First-principles data

In2PdSe6Si (P2/c, #13) by r²SCAN+rVV10 => atomic volume 26 Å3/atom
Mn4AlSnGe (C2/m) by r²SCAN => atomic volume 16 Å3/atom